Computed values

We ran r²SCAN on tetragonal GaAlSb2 (#122) and found that its m_e* is 0.16 m0.
We ran r2SCAN+D3(BJ) on NaAcSeTe (R3m) and found that its m_e* is 0.50 m0.
When orthorhombic PbCd2S2Se (#36) is calculated with DFT-LDA, the m_e* is 0.65 m0.
When Pb4ZnS4Te (Imm2) is calculated with GAM, the m_e* is 0.87 m0.